CuPS(011) (Pnma) by r2SCAN+rVV10 -> surface formation energy 0.63 J m⁻²